Calculated properties

Task: estimate the r²SCAN+rVV10 result for (001)-oriented polar orthorhombic Hf0.5Zr0.5O2 (space group Pca2_1) between short-circuited (110)-oriented molybdenum electrodes (8 cation planes thick, ordered alloy, bcc Mo strained to fit the film, abrupt single-domain model, polarization counted from cubic fluorite, with Hf in place of all the outermost cations at its top interface, at the top electrode) (remark: this method missed its lab check; includes any change in the interface's bonding).
Answer: n-type SBH difference between polarization states (away from minus toward the electrode) 0.04 eV and λ_eff of the electrode/film interface 0.003 Å

Q: What does LDA on r²SCAN+rVV10 geometries give for the short-circuited TiN(111)/Pca2_1-Hf0.5Zr0.5O2(001)/TiN(111) heterostructure with each electrode terminated by its Ti plane (8 cation planes thick, ordered alloy, rock-salt TiN strained to fit the film, abrupt single-domain model, polarization counted from cubic fluorite, with 1/2 O removed and 1/2 F added for each outermost cation at its top interface, at the top electrode) (remark: the same calculation in r2SCAN+rVV10 missed its lab check; includes any change in the interface's bonding)?
A: The n-type SBH difference between polarization states (away from minus toward the electrode) is 0.11 eV.

Q: What does PBEsol on r²SCAN+rVV10 geometries give for a wurtzite ZnO(0001) capacitor with shorted WSi2(110) electrodes (thickness of 8 cation monolayers, tetragonal WSi2 clamped to the film in plane, abrupt single-domain approximation) (remark: the same calculation in r2SCAN+rVV10 missed its lab check; the electrode is strained by up to 5.8%; carriers spilled into the film in r2SCAN+rVV10, so barriers and fields reflect a pinned band edge, not the interface; includes any change in the interface's bonding)?
A: The n-type SBH difference between polarization states (away from minus toward the electrode) is -0.92 eV.

Task: estimate the TASK on r²SCAN+rVV10 geometries result for a shorted capacitor of wurtzite Al0.67Sc0.33N (0001) on Pt(111) and under Nb-ended NbN(111) (8 cation planes thick, ordered alloy with zigzag chains of the rarer cation, fcc Pt and rock-salt NbN strained to fit the film, abrupt single-domain model, at the top electrode) (remark: the same calculation in r2SCAN+rVV10 missed its lab check; the top electrode is strained by up to 5.0%; a band edge is near the Fermi level in r2SCAN+rVV10, so carriers may spill into the film; includes any change in the interface's bonding).
Answer: n-type SBH difference between polarization states (away from minus toward the electrode) 1.02 eV

Task: estimate the PBEsol on r²SCAN+rVV10 geometries result for a tetragonal PbZr0.5Ti0.5O3(001) thin film (space group P4mm) with chromium (001) top and bottom electrodes shorted together (17 cation planes thick, ending in PbO, ordered alloy, bcc Cr strained to fit the film, abrupt single-domain model) (remark: the same calculation in r2SCAN+rVV10 missed its lab check; sensitive to spin; a band edge is near the Fermi level in r2SCAN+rVV10, so carriers may spill into the film; electrons in the film probably pin an interface's barrier; includes any change in the interface's bonding).
Answer: n-type SBH difference between polarization states (away from minus toward the electrode) -0.09 eV

Task: estimate the PBEsol on r²SCAN+rVV10 geometries result for a short-circuited Pt(111)/wurtzite Al0.67Sc0.33N(0001)/Pt(111) capacitor (8 cation planes thick, ordered alloy with zigzag chains of the rarer cation, fcc Pt strained to fit the film, abrupt single-domain model, with Ga in place of all the outermost cations at its top interface, at the top electrode) (remark: the same calculation in r2SCAN+rVV10 missed its lab check; includes any change in the interface's bonding).
Answer: n-type SBH difference between polarization states (away from minus toward the electrode) -0.59 eV

Q: What does r²SCAN+rVV10 give for the short-circuited TiB2(0001)/Pca2_1-ZrO2(001)/TiB2(0001) heterostructure with each electrode terminated by its Ti plane (thickness 8 cation planes, AlB2-structured TiB2 strained in plane to the ferroelectric, atomically sharp interfaces, monodomain, polarization with respect to the cubic fluorite phase) (remark: this method missed its lab check; includes any change in the interface's bonding)?
A: The n-type SBH difference between polarization states (away from minus toward the electrode) is 0.37 eV and the λ_eff of the electrode/film interface is 0.033 Å.

Q: What does LDA on r²SCAN+rVV10 geometries give for (001)-oriented polar orthorhombic ZrO2 (space group Pca2_1) between short-circuited (110)-oriented tungsten electrodes (8 cation planes thick, bcc W strained to fit the film, abrupt single-domain model, polarization counted from cubic fluorite, with 1/2 H added for each outermost cation at its top interface, at the top electrode) (remark: the same calculation in r2SCAN+rVV10 missed its lab check; includes any change in the interface's bonding)?
A: The n-type SBH difference between polarization states (away from minus toward the electrode) is -0.16 eV.

Task: estimate the RPBE on r²SCAN+rVV10 geometries result for WZ Al0.86B0.14N(0001) between Mo-terminated MoN(0001) plates with no voltage across them (thickness 8 cation planes, zigzag-chain ordered alloy (minority cation), NiAs-type MoN electrodes strained to the film's lattice, monodomain) (remark: the same calculation in r2SCAN+rVV10 missed its lab check; the electrode is strained by up to 6.4%; an interface reacted; includes any change in the interface's bonding).
Answer: n-type SBH difference between polarization states (away from minus toward the electrode) -0.19 eV

Task: estimate the RPBE on r²SCAN+rVV10 geometries result for a shorted MIM structure with cobalt-terminated CoAl(001) plates and a (001)-oriented P4mm PbZr0.5Ti0.5O3 insulator (16 cation planes thick, ending in (Zr,Ti)O2 below and PbO above, ordered alloy, CsCl-type CoAl strained to fit the film, abrupt single-domain model, at the top electrode) (remark: the same calculation in r2SCAN+rVV10 missed its lab check; sensitive to spin; a band edge may be pinned at the Fermi level; a band edge is near the Fermi level in r2SCAN+rVV10, so carriers may spill into the film; includes any change in the interface's bonding).
Answer: n-type SBH difference between polarization states (away from minus toward the electrode) 1.02 eV

Q: What does TASK on r²SCAN+rVV10 geometries give for (111)-oriented polar orthorhombic ZrO2 (space group Pca2_1) between short-circuited (0001)-oriented ruthenium electrodes (6 cation planes thick, hcp Ru strained to fit the film, abrupt single-domain model, polarization counted from cubic fluorite, with 1/2 O removed and 1/2 N added for each outermost cation at its top interface, at the bottom electrode) (remark: the same calculation in r2SCAN+rVV10 missed its lab check; includes any change in the interface's bonding)?
A: The n-type SBH difference between polarization states (away from minus toward the electrode) is -0.29 eV.

Q: What does LDA on r²SCAN+rVV10 geometries give for a short-circuited Mo(110)/wurtzite Al0.67Sc0.33N(0001)/Mo(110) capacitor (8 cation planes thick, ordered alloy with zigzag chains of the rarer cation, bcc Mo strained to fit the film, single domain, with Ti in place of the metal of the electrode's first plane at its top interface, at the bottom electrode) (remark: the same calculation in r2SCAN+rVV10 missed its lab check; an interface reacted; includes any change in the interface's bonding)?
A: The n-type SBH difference between polarization states (away from minus toward the electrode) is -0.37 eV.

Task: estimate the PBEsol with a finer k-mesh on r²SCAN+rVV10 geometries result for the short-circuited RuO2(100)/Pca2_1-Hf0.5Zr0.5O2(001)/RuO2(100) heterostructure with each electrode terminated by its O plane (8 cation planes thick, ordered alloy, rutile RuO2 strained to fit the film, abrupt single-domain model, polarization counted from cubic fluorite, with 1/2 N added for each outermost cation at its top interface, at the bottom electrode) (remark: the same calculation in r2SCAN+rVV10 missed its lab check; sensitive to spin; includes any change in the interface's bonding).
Answer: n-type SBH difference between polarization states (away from minus toward the electrode) 1.48 eV

Q: What does PBEsol with a finer k-mesh on r²SCAN+rVV10 geometries give for a short-circuited Mo(110)/wurtzite Zn0.67Mg0.33O(0001)/Mo(110) capacitor (N = 8 cation planes, ordered supercell with zigzag chains of the less abundant cation, bcc Mo adapted to the film's in-plane lattice, single domain) (remark: the same calculation in r2SCAN+rVV10 missed its lab check; the electrode is strained by up to 5.3%; an interface reacted; carriers spilled into the film in r2SCAN+rVV10, so barriers and fields reflect a pinned band edge, not the interface; includes any change in the interface's bonding)?
A: The n-type SBH difference between polarization states (away from minus toward the electrode) is -0.53 eV.

Q: What does RPBE on r²SCAN+rVV10 geometries give for a shorted capacitor of wurtzite AlN (0001) between Ti-ended TiN(111) electrodes (8 cation planes thick, rock-salt TiN strained to fit the film, abrupt single-domain model, with 1/3 N removed for each outermost cation at its top interface, at the bottom electrode) (remark: the same calculation in r2SCAN+rVV10 missed its lab check; sensitive to spin; includes any change in the interface's bonding)?
A: The n-type SBH difference between polarization states (away from minus toward the electrode) is -0.31 eV.

Task: estimate the r²SCAN+rVV10 result for a shorted ZrO2-based FeCAP (Pca21 phase, (111) orientation) with Cr(111) electrodes (t = 6 cation planes, Cr (bcc) strained to film, abrupt, single-domain, P relative to Fm-3m fluorite) (remark: this method missed its lab check; the electrode is strained by up to 6.5%; an electrode reconstructed; sensitive to spin; includes any change in the interface's bonding).
Answer: n-type SBH difference between polarization states (away from minus toward the electrode) -0.39 eV and λ_eff of the electrode/film interface -0.043 Å

Task: estimate the r²SCAN+rVV10 result for a short-circuited CoSi2(001)/ZrO2(001)/CoSi2(001) capacitor with a ferroelectric Pca2_1 film and Si-terminated electrodes (8-cation-layer film, CaF2-type CoSi2 electrodes strained to the film's lattice, monodomain, sharp interfaces, polarization referenced to the cubic fluorite phase) (remark: this method missed its lab check; includes any change in the interface's bonding).
Answer: n-type SBH difference between polarization states (away from minus toward the electrode) -0.06 eV and λ_eff of the electrode/film interface -0.005 Å

Q: What does RPBE on r²SCAN+rVV10 geometries give for a (001)-oriented polar orthorhombic Hf0.5Zr0.5O2 film (space group Pca2_1) between two short-circuited RuAl(110) electrodes (8 cation planes thick, ordered alloy, CsCl-type RuAl strained to fit the film, abrupt single-domain model, polarization counted from cubic fluorite, with 1/2 O added and 1/2 H added for each outermost cation at its top interface, at the top electrode) (remark: the same calculation in r2SCAN+rVV10 missed its lab check; includes any change in the interface's bonding)?
A: The n-type SBH difference between polarization states (away from minus toward the electrode) is -0.25 eV.

Q: What does PBEsol with a finer k-mesh on r²SCAN+rVV10 geometries give for (001)-oriented polar orthorhombic Hf0.5Zr0.5O2 (space group Pca2_1) between short-circuited (110)-oriented tungsten electrodes (8 cation planes thick, ordered alloy, bcc W strained to fit the film, abrupt single-domain model, polarization counted from cubic fluorite, with Sr in place of all the outermost cations and 1 O removed for each outermost cation at its top interface, at the bottom electrode) (remark: the same calculation in r2SCAN+rVV10 missed its lab check; includes any change in the interface's bonding)?
A: The n-type SBH difference between polarization states (away from minus toward the electrode) is -0.18 eV.

Q: What does LDA on r²SCAN+rVV10 geometries give for a shorted capacitor of polar (Pca21) ZrO2 (001) between Mo(110) electrodes (8 cation planes thick, bcc Mo strained to fit the film, abrupt single-domain model, polarization counted from cubic fluorite, with 1/2 O removed for each outermost cation at its top interface, at the bottom electrode) (remark: the same calculation in r2SCAN+rVV10 missed its lab check; includes any change in the interface's bonding)?
A: The n-type SBH difference between polarization states (away from minus toward the electrode) is -0.02 eV.

Task: estimate the LDA on r²SCAN+rVV10 geometries result for (001)-oriented polar orthorhombic HfO2 (space group Pca2_1) between short-circuited (110)-oriented tungsten electrodes (8 cation planes thick, bcc W strained to fit the film, abrupt single-domain model, polarization counted from cubic fluorite, with 1 O removed for each outermost cation at its top interface, at the bottom electrode) (remark: the same calculation in r2SCAN+rVV10 missed its lab check; includes any change in the interface's bonding).
Answer: n-type SBH difference between polarization states (away from minus toward the electrode) -0.67 eV

Task: estimate the r²SCAN+rVV10 result for the short-circuited TiN(111)/Pca2_1-HfO2(001)/TiN(111) heterostructure with each electrode terminated by its Ti plane (8 cation planes thick, rock-salt TiN strained to fit the film, abrupt single-domain model, polarization counted from cubic fluorite, with 1/2 O removed for each outermost cation at its top interface, at the bottom electrode) (remark: this method missed its lab check; electrons in the film probably pin an interface's barrier; includes any change in the interface's bonding).
Answer: n-type SBH difference between polarization states (away from minus toward the electrode) -0.26 eV

Task: estimate the RPBE on r²SCAN+rVV10 geometries result for a shorted capacitor of polar (Pca21) Hf0.5Zr0.5O2 (111) between Ir(111) electrodes (6 cation planes thick, ordered alloy, fcc Ir strained to fit the film, abrupt single-domain model, polarization counted from cubic fluorite, with 1 O added for each outermost cation at its top interface, at the bottom electrode) (remark: the same calculation in r2SCAN+rVV10 missed its lab check; includes any change in the interface's bonding).
Answer: n-type SBH difference between polarization states (away from minus toward the electrode) -0.12 eV

Q: What does PBEsol with a finer k-mesh on r²SCAN+rVV10 geometries give for a shorted capacitor of wurtzite Al0.67Sc0.33N (0001) on Mo(110) and under Ru(0001) (8 cation planes thick, ordered alloy with zigzag chains of the rarer cation, bcc Mo and hcp Ru strained to fit the film, abrupt single-domain model, at the top electrode) (remark: the same calculation in r2SCAN+rVV10 missed its lab check; includes any change in the interface's bonding)?
A: The n-type SBH difference between polarization states (away from minus toward the electrode) is -0.07 eV.